[PBEsol] Sn2GeSiO8 [Imm2], neutral F interstitial, 36-atom cell: total magnetization of the cell = 1 μ_B, maximum local spin moment = 0.479 μ_B
[HSE06] V4Al3 intermetallic [I4/mmm, tetragonal]: density of electronic states g(E) within roughly 0.2 eV on either side of the Fermi level = 0.325 states/eV per atom